Computed values

1. CH<sub>2</sub>CHCH<sub>2</sub>-precovered Mo(110) (2.7 CH<sub>2</sub>CHCH<sub>2</sub> per nm²) with adsorbed CH<sub>3</sub>CH<sub>2</sub>I, supercell area of 1.12 nm²: rev-vdW-DF2 (remark: this method missed its lab check on clean surfaces) surface binding energy of the adsorbate, E<sub>b</sub> (negative if bound) -1.10 eV, weakening of adsorption relative to the clean surface (positive if weaker) 0.31 eV
2. a-GaZnO (Ga:Zn = 1:2), Zn atom (bonded to 4 O at 1.91 to 2.04 Å), quenched sample no. 1, free of defects: r²SCAN (remark: such values missed their lab check; a learned potential made the glass) C_Q(⁶⁷Zn) 17.6 MHz, quadrupolar asymmetry 0.85
3. elementary step CCHCHC* + * → CCHCC* + H* on Co(0001): RPBE//rev-vdW-DF2 forward barrier E<sub>a</sub>,fwd, referenced to the adsorbed reactant 1.43 eV
4. α-quartz SiO<sub>2</sub> in No. 154, Ag<sub>Si</sub>, charge 0, spin 1/2, about C2 symmetry, nucleus: Si with 4 O at 1.61 to 1.65 Å, 1.65 Å from the atom with the most spin, mean of 2 alike: DD-PBE0 on HSE06 geometries (remark: HSE06, which gave the structure, may spread the hole too far) net spin within the atom's Voronoi cell 0.000 electrons
5. β-Si3N4 in P63/m, Pt on Si's site, net spin 0 μB at charge -2 and 1 μB at charge -3: DD-r2SCAN (remark: the spin is unsure) (2-/3-) level relative to the valence band maximum 4.21 eV, (2-/3-) level's depth below the conduction band minimum 2.74 eV
6. amorphous HfO2 with 6.7 OH per nm², bis(cyclopentadienyl)dimethylhafnium adsorbed on a full inhibitor layer of bis(dimethylamino)dimethylsilane (bound by SiMe2(NMe2)2 + H* → SiC4H12N* + C2H7N; 1.7 per nm²), 1.19 nm² cell, gas at 10 Pa: transition-state theory on optB88-vdW//r2SCAN+rVV10 (remark: not checked against measurements; one patch of a glass that a learned potential made; with estimated vibrations) log10 θ<sub>mol</sub>,eq (fractional, non-reactive) at 250 °C -6.9
7. [Cu(C<sub>6</sub>H<sub>5</sub>O<sub>2</sub>)(H<sub>2</sub>O)<sub>3</sub>]⁺ dissolved in water, square pyramidal, doublet, ligand bound by 1 phenolic O and 1 phenolic OH, protonated at coordinated phenolic O; ligand, in any protonation state: catecholate: B3LYP-D4/C-PCM with no outer waters bond length from Cu to the ligand's phenolic O 1.903 Å, bond length from Cu to the ligand's phenolic OH 2.051 Å, d<sub>min</sub>(Cu–OH2) 2.013 Å, largest Cu–O<sub>w</sub> bond distance 2.252 Å
8. clean Ru(0001), reaction [C2H3O2]* + Hf(MeCp)2Me(OMe) → Me* + [C2H3O2]Hf(MeCp)2(OMe)* (Hf(MeCp)2Me(OMe) = methoxo(methyl)bis(methylcyclopentadienyl)hafnium) at a full inhibitor layer of acetic acid (bound by AcOH → C2H3O2* + ½ H2; 7.6 per nm²), less one molecule per cell,, surface cell area 1.57 nm²: rev-vdW-DF2//r2SCAN+rVV10 (remark: not checked against measurements; a higher saddle may lie on the way; an unconfirmed saddle) E<sub>TS</sub> relative to the separated reactants 2.12 eV, activation energy from the adsorbed state 2.63 eV
9. Si, H<sub>i</sub>-H<sub>i</sub> pair, charge 0, nearly D2d symmetry, local vibrational mode: the 3rd highest of 4, mainly a rattling of the whole H2 molecule: RPBE at r2SCAN's lattice harmonic vibrational frequency (64-site supercell, single k-point) 749 cm-1
10. low-density a-InGaZnO<sub>4</sub> (ρ = 5.53 g/cm³), O atom (bonded to 2 In and 1 Ga; 3.02 Å from the defect) at an O vacancy holding two H (charge +2; as one H on metal and a hydroxyl; the missing O was bonded to 4 In; nearest metals In at 2.3 Å, In at 2.3 Å, In at 2.3 Å, In at 2.6 Å and Ga at 3.6 Å): r²SCAN (remark: such values missed their lab check; a learned potential made the glass) NQCC C_Q for ¹⁷O 4.97 MHz, quadrupolar asymmetry 0.29
11. ABC-type thermal ALD of Rh on Rh(111) with Rh(acac)(cod) (A), O<sub>2</sub> (B) and CH<sub>3</sub>OH (C), doses: 10 Pa for 2 s then 100 Pa for 10 s then 100 Pa for 10 s, with 5 s purges, acac: acetylacetonate, cod: 1,5-cyclooctadiene: a mean-field microkinetic model on rev-vdW-DF2 (worse than guessing on published processes) (remark: this model missed its lab check; the model has no sink for the precursor's carbon, so any that stays limits growth; self-limited growth) net per-cycle Rh growth at 200 °C 1.4 atoms/nm², net per-cycle Rh growth at 300 °C 1.7 atoms/nm², net per-cycle Rh growth at 400 °C 1.6 atoms/nm²
12. reaction Sc(MeCp)* + H* → Sc* + MeCpH* on Al/Sc-terminated Al3Sc(111), MeCpH: 1-methylcyclopentadiene: r2SCAN+rVV10//rev-vdW-DF2 (remark: this method puts whole depositions too far uphill) ΔE<sub>r</sub> (each adsorbed species calculated separately) 2.34 eV
13. Cl adsorbed on clean TiN(100), coverage 1.4 nm⁻², 0.71 nm² supercell: rev-vdW-DF2//r2SCAN+rVV10 electron work function 4.50 eV, modification-induced work function change, ΔΦ 1.31 eV
14. the gas-phase reaction Al(CH3CH(CH2)CH3)2Br → Al(CH3CH(CH2)CH3)2 + Br: PBE0-D3(BJ) (remark: not checked against measurements) molar reaction enthalpy at 298 K 436.3 kJ/mol, Δ<sub>r</sub>S(298 K, 1 bar) 131 J/(mol K)
15. the aqueous cleavage of the Zr-O bond of Zr(OH)3-OZr(OH)3 (a cluster model of ZrO2) by water (helped by NH3), 3 further explicit waters, etchant at 1 mol/L, hydrolysis: PBE0-D3(BJ)/SMD//B3LYP-D4 (remark: this method missed its lab check; in ωB97M-V/SMD it lies below a neighboring minimum, so is no barrier from that side; includes the metal's uptake of water; the metal may hold too few waters; forms with a further bridge, which can be much lower, were left out) ΔG<sub>TS</sub> relative to the free reactants for Zr–O bond scission at 25 °C -6.7 kJ/mol
16. wurtzite GaN, (0001) film at +2% biaxial strain, lowest unconstrained path found for polarization reversal in 48 formula units: PBEsol (remark: not checked against measurements) activation barrier for ferroelectric switching 107.8 meV per formula unit
17. O migration at Cu(110) (toward the bulk), O coverage 1.8 atoms/nm², from the most stable surface site to the most stable subsurface site up to 2.15 Å deep: rev-vdW-DF2 + harmonic transition-state theory log10 of the rate coefficient in 1/s at 200 °C -6.9, log10 of the rate coefficient in 1/s at 300 °C -3.5, log10 of the rate coefficient in 1/s at 400 °C -1.0
18. glassy Ga<sub>2</sub>O<sub>3</sub>, O atom (neighbours Ga at 1.84 Å (which has 4 O), Ga at 1.96 Å (5 O), Ga at 2.04 Å (4 O); 2.48 Å from the defect) at an O vacancy (charge 0; the missing O was bonded to 3 Ga; nearest metals Ga at 1.4 Å, Ga at 1.6 Å, Ga at 2.1 Å, Ga at 3.0 Å and Ga at 3.4 Å): HSE06 on r2SCAN geometries (remark: such values missed their lab check; a learned potential made the glass) NQCC C_Q for ¹⁷O 6.26 MHz, quadrupolar asymmetry 0.83
19. hexagonal wurtzite Al<sub>0.75</sub>Sc<sub>0.25</sub>N(0001) slab between the C-terminated (111) surfaces of two TaC electrodes shorted together, 8-cation-layer film, minority cations ordered in zigzag chains, NaCl-type TaC electrodes strained to the film's lattice, monodomain, sharp interfaces: LDA on r2SCAN+rVV10 geometries (remark: the same calculation in r2SCAN+rVV10 missed its lab check; includes any change in the interface's bonding) change in electron barrier height on polarisation reversal (pointing away from the electrode minus towards it) -0.67 eV
20. wurtzite AlN doped with 33.3% Lu on the cation sites, (0001) epitaxial film, +3% biaxial strain, alloy modeled by one Al<sub>32</sub>Lu<sub>16</sub>N<sub>48</sub> SQS: HSE06 on r2SCAN+rVV10 geometries (remark: this method missed its lab check) theoretical energy band gap (counting any defect levels) 3.9 eV
21. the reaction IrF6(g) + 3 chd(g) → Ir(s) + 3 C6H6(g) + 6 HF(g), chd: 1,3-cyclohexadiene: RPBE//rev-vdW-DF2 (remark: this method missed its lab check, putting depositions too far uphill) ΔE<sub>elec</sub> of reaction -6.75 eV, ΔG<sub>rxn</sub> (200 °C, each gas at 1 bar) -10.16 eV, ΔG<sub>rxn</sub> (300 °C, each gas at 1 bar) -10.83 eV, ΔG<sub>rxn</sub> (400 °C, each gas at 1 bar) -11.50 eV
22. wurtzite AlN with Ga on 4.17% of the cation sites and Lu on 4.17% of the cation sites, stress-free, one quasi-random Al44Ga2Lu2N48 cell: HSE06 (remark: this method missed its lab check) theoretical energy band gap (counting any defect levels) 5.3 eV
23. Zr2SbP in P63/mmc, r2SCAN structure: r2SCAN with spin–orbit coupling average Fermi velocity 4.69 ×10⁵ m/s
24. non-crystalline In–Ga–Zn oxide with [In]:[Ga]:[Zn] = 5:1:3, In atom (neighbours O at 2.15, 2.16, 2.16, 2.19 and 2.29 Å; nearest metal In at 3.13 Å; 2.47 Å from the defect) at an O vacancy (charge +1; the missing O was bonded to 2 In, 1 Ga and 1 Zn; nearest metals Ga at 2.1 Å, In at 2.2 Å, In at 2.5 Å, Zn at 2.5 Å and In at 3.5 Å): LAK on r2SCAN geometries (remark: a learned potential made the glass; the structure isn't a minimum in HSE06; it may ionize in a larger cell; this form is never the stable one in HSE06) s-projected atomic spin population (PAW sphere) 0.023 electrons, p-projected spin density integrated over the atomic PAW sphere 0.015 electrons, l = 2 spin population in the atom's PAW augmentation sphere 0.005 electrons